We ran PET-MAD-S 1.6 (machine-learned potential) on Ga5AlAs2Sb4 (space group C2) and found that its lowest ω_opt(Γ) (< 0 if imaginary) is 63.55 1/cm.